Computed values

InHfS2 [R-3m] was studied in DFT (r2SCAN), where its plasma energy ħω_p equals 4.27 eV, its root-mean-square Fermi velocity equals 6.54 ×10⁵ m/s, its bulk resistivity × electron mean free path equals 18.9 ×10⁻¹⁶ Ω m², its minimum plasma energy ħω_p equals 1.89 eV, its largest principal plasma frequency equals 5.06 eV and its resistivity–mean free path product along the best axis equals 13.7 ×10⁻¹⁶ Ω m². MgY2 [P4/mmm, tetragonal] was studied in DFT (r2SCAN), where its plasma energy ħω_p equals 2.61 eV, its root-mean-square Fermi velocity equals 2.70 ×10⁵ m/s, its bulk resistivity × electron mean free path equals 20.9 ×10⁻¹⁶ Ω m², its minimum plasma energy ħω_p equals 1.12 eV, its largest principal plasma frequency equals 3.10 eV and its resistivity–mean free path product along the best axis equals 15.2 ×10⁻¹⁶ Ω m². ZnAg5 [P4/mmm, tetragonal] was studied in DFT (r2SCAN), where its plasma energy ħω_p equals 8.48 eV, its root-mean-square Fermi velocity equals 13.3 ×10⁵ m/s, its bulk resistivity × electron mean free path equals 9.46 ×10⁻¹⁶ Ω m², its minimum plasma energy ħω_p equals 8.32 eV, its largest principal plasma frequency equals 8.80 eV and its resistivity–mean free path product along the best axis equals 9.37 ×10⁻¹⁶ Ω m². Sn12Pt4Sr [Im-3, cubic] was studied in DFT (r2SCAN), where its plasma energy ħω_p equals 3.10 eV, its root-mean-square Fermi velocity equals 4.56 ×10⁵ m/s and its bulk resistivity × electron mean free path equals 26.6 ×10⁻¹⁶ Ω m². ZnAuBa [Immm, orthorhombic] was studied in DFT (r2SCAN), where its plasma energy ħω_p equals 4.19 eV, its root-mean-square Fermi velocity equals 5.58 ×10⁵ m/s, its bulk resistivity × electron mean free path equals 17.6 ×10⁻¹⁶ Ω m², its minimum plasma energy ħω_p equals 3.41 eV, its largest principal plasma frequency equals 4.73 eV and its resistivity–mean free path product along the best axis equals 15.7 ×10⁻¹⁶ Ω m². Within DFT (r2SCAN), Sn3AgRh4La2 [P-4m2, tetragonal] is found to have a plasma energy ħω_p of 3.39 eV, a root-mean-square Fermi velocity of 4.40 ×10⁵ m/s, a bulk resistivity × electron mean free path of 19.8 ×10⁻¹⁶ Ω m², a minimum plasma energy ħω_p of 2.66 eV, a largest principal plasma frequency of 3.71 eV and a resistivity–mean free path product along the best axis of 16.4 ×10⁻¹⁶ Ω m². LuThPt2 [Amm2] was studied in DFT (r2SCAN), where its plasma energy ħω_p equals 4.39 eV, its root-mean-square Fermi velocity equals 4.90 ×10⁵ m/s, its bulk resistivity × electron mean free path equals 13.6 ×10⁻¹⁶ Ω m², its minimum plasma energy ħω_p equals 3.51 eV, its largest principal plasma frequency equals 5.03 eV and its resistivity–mean free path product along the best axis equals 10.6 ×10⁻¹⁶ Ω m². Within DFT (r2SCAN), Ni21Ga2B6 [Fm-3m] is found to have a plasma energy ħω_p of 2.84 eV, a root-mean-square Fermi velocity of 2.41 ×10⁵ m/s, a bulk resistivity × electron mean free path of 17.3 ×10⁻¹⁶ Ω m² and a current spin polarisation P of 11 %. Co2YB2 [C2/c, monoclinic] was studied in DFT (r2SCAN), where its plasma energy ħω_p equals 1.02 eV, its root-mean-square Fermi velocity equals 1.52 ×10⁵ m/s, its bulk resistivity × electron mean free path equals 78.2 ×10⁻¹⁶ Ω m², its minimum plasma energy ħω_p equals 0.76 eV, its largest principal plasma frequency equals 1.20 eV and its resistivity–mean free path product along the best axis equals 57.6 ×10⁻¹⁶ Ω m². Pt2Pd9Ni [P4/mmm, tetragonal] was studied in DFT (r2SCAN), where its plasma energy ħω_p equals 5.69 eV, its root-mean-square Fermi velocity equals 3.75 ×10⁵ m/s, its bulk resistivity × electron mean free path equals 7.51 ×10⁻¹⁶ Ω m², its minimum plasma energy ħω_p equals 5.33 eV, its largest principal plasma frequency equals 5.87 eV and its resistivity–mean free path product along the best axis equals 7.00 ×10⁻¹⁶ Ω m². AlPtTe4 [C2/m, monoclinic] was studied in r2SCAN+rVV10, where its plasma energy ħω_p equals 3.10 eV, its root-mean-square Fermi velocity equals 5.06 ×10⁵ m/s, its bulk resistivity × electron mean free path equals 27.5 ×10⁻¹⁶ Ω m², its minimum plasma energy ħω_p equals 2.55 eV, its largest principal plasma frequency equals 3.77 eV and its resistivity–mean free path product along the best axis equals 20.2 ×10⁻¹⁶ Ω m². Within DFT (r2SCAN), Al4PtPd3 [R3, rhombohedral] is found to have a plasma energy ħω_p of 3.60 eV, a root-mean-square Fermi velocity of 5.64 ×10⁵ m/s, a bulk resistivity × electron mean free path of 22.7 ×10⁻¹⁶ Ω m², a minimum plasma energy ħω_p of 3.50 eV, a largest principal plasma frequency of 3.81 eV and a resistivity–mean free path product along the best axis of 20.8 ×10⁻¹⁶ Ω m². AuCu6Ge [P-6m2, hexagonal] was studied in DFT (r2SCAN), where its plasma energy ħω_p equals 5.94 eV, its root-mean-square Fermi velocity equals 7.55 ×10⁵ m/s, its bulk resistivity × electron mean free path equals 11.4 ×10⁻¹⁶ Ω m², its minimum plasma energy ħω_p equals 5.41 eV, its largest principal plasma frequency equals 6.87 eV and its resistivity–mean free path product along the best axis equals 8.68 ×10⁻¹⁶ Ω m². Within DFT (r2SCAN), Zr3IrZn2 [P-3m1] is found to have a plasma energy ħω_p of 3.11 eV, a root-mean-square Fermi velocity of 3.26 ×10⁵ m/s, a bulk resistivity × electron mean free path of 17.3 ×10⁻¹⁶ Ω m², a minimum plasma energy ħω_p of 3.10 eV, a largest principal plasma frequency of 3.11 eV and a resistivity–mean free path product along the best axis of 16.7 ×10⁻¹⁶ Ω m². Within DFT (r2SCAN), Ir4TiCa2Si3 [P-4m2, tetragonal] is found to have a plasma energy ħω_p of 3.22 eV, a root-mean-square Fermi velocity of 4.09 ×10⁵ m/s, a bulk resistivity × electron mean free path of 19.9 ×10⁻¹⁶ Ω m², a minimum plasma energy ħω_p of 2.04 eV, a largest principal plasma frequency of 3.66 eV and a resistivity–mean free path product along the best axis of 15.3 ×10⁻¹⁶ Ω m². Ba8GeN2 [C2/m, monoclinic] was studied in r2SCAN+rVV10, where its plasma energy ħω_p equals 1.22 eV, its root-mean-square Fermi velocity equals 2.66 ×10⁵ m/s, its bulk resistivity × electron mean free path equals 95.0 ×10⁻¹⁶ Ω m², its minimum plasma energy ħω_p equals 1.02 eV, its largest principal plasma frequency equals 1.51 eV and its resistivity–mean free path product along the best axis equals 64.9 ×10⁻¹⁶ Ω m².